DFT results

Sr2CuPdO4 (P4/mmm); r²SCAN+U; magnetic moment per atom: 0.00 μB/atom
Ba2 Pd9 Sr1 (No. 166); r2SCAN meta-GGA; magnetic moment per atom: 0.06 μB/atom
Br7 Se1 Ti3 (No. 143); r²SCAN+U+rVV10; magnetic moment per atom: 0.27 μB/atom
La2 Ni1 O6 Sn1 (No. 148); r²SCAN+U; magnetic moment per atom: 0.00 μB/atom
Mn1 Pt1 Ru1 Ta1 (No. 47); r2SCAN meta-GGA; magnetic moment per atom: 0.00 μB/atom
Ca2 Co1 O6 W1 (No. 146); r²SCAN+U; magnetic moment per atom: 0.00 μB/atom
Rb2 Te3 V1 (No. 2); r²SCAN+rVV10; magnetic moment per atom: 0.00 μB/atom
V3MoGa2C2 (P3m1); r2SCAN meta-GGA; magnetic moment per atom: 0.04 μB/atom
CsMgCrCl6 (P312); r²SCAN+U+rVV10; magnetic moment per atom: 0.33 μB/atom
Br4 Fe1 Na1 Rb1 (No. 4); r²SCAN+U+rVV10; magnetic moment per atom: 0.00 μB/atom
S12 Ta7 (No. 12); r²SCAN+rVV10; magnetic moment per atom: 0.00 μB/atom
Al4 Fe3 Pt1 (No. 47); r2SCAN meta-GGA; magnetic moment per atom: 0.00 μB/atom
Ir1 Ni1 Zn1 (No. 107); r2SCAN meta-GGA; magnetic moment per atom: 0.00 μB/atom
RbMnBr2F (P4/mmm); r²SCAN+U+rVV10; magnetic moment per atom: 0.00 μB/atom
Np1 O6 Pt1 Sr2 (No. 12); r2SCAN meta-GGA; magnetic moment per atom: 0.00 μB/atom
F6 Mg1 Pd1 Rb1 (No. 74); r2SCAN meta-GGA; magnetic moment per atom: 0.00 μB/atom
CeFeRhSi2 (I-4m2); r2SCAN meta-GGA; magnetic moment per atom: 0.00 μB/atom
6H-CsMnF$_3$; r²SCAN+U; magnetic moment per atom: 0.00 μB/atom
Au1 Ba1 Ga1 (No. 187); r2SCAN meta-GGA; magnetic moment per atom: 0.00 μB/atom
In1 Mn1 O6 Ta1 (No. 102); r²SCAN+U; magnetic moment per atom: 0.00 μB/atom
Fe3 Ge2 La1 (No. 194); r2SCAN meta-GGA; magnetic moment per atom: 1.17 μB/atom
Ba2 Nb1 O6 Zn1 (No. 225); r2SCAN meta-GGA; magnetic moment per atom: 0.10 μB/atom
CsUSeS (R3m); r²SCAN+rVV10; magnetic moment per atom: 0.75 μB/atom
Co1 K1 O2 (No. 122); r²SCAN+U; magnetic moment per atom: 0.00 μB/atom
MnFe2Co (I4/mmm); r2SCAN meta-GGA; magnetic moment per atom: 0.69 μB/atom
Br4 Cs2 I2 Ta1 (No. 139); r²SCAN+rVV10; magnetic moment per atom: 0.11 μB/atom
Mn2RhAuN (P4/mmm); r2SCAN meta-GGA; magnetic moment per atom: 0.00 μB/atom
C3 W2 Yb2 (No. 12); r2SCAN meta-GGA; magnetic moment per atom: 0.10 μB/atom
Am1 Ba3 O9 Sc2 (No. 164); r2SCAN meta-GGA; magnetic moment per atom: 0.00 μB/atom
Ba1 Sr5 Zn4 (No. 123); r2SCAN meta-GGA; magnetic moment per atom: 0.03 μB/atom
Cd3 Zr1 (No. 221); r2SCAN meta-GGA; magnetic moment per atom: 0.00 μB/atom
As1 Eu1 Ge1 Ru2 (No. 107); r2SCAN meta-GGA; magnetic moment per atom: 1.36 μB/atom